First-principles data

crystal & method & remark & Schottky barrier to the conduction band [eV] & Schottky barrier to the valence band [eV] \\
\hline
fcc Pb(111)/cubic Cs2GeF6(111) interface & r2SCAN+rVV10 with HSE06 band edges & this method failed a lab check: a barrier's change between two metals on one substrate & 2.47 & 6.33 \\
α-Al(110)/monoclinic MgV2O6(001) interface & r2SCAN+rVV10 with HSE06 band edges & this method failed a lab check: a barrier's change between two metals on one substrate & 0.521 & 3.46 \\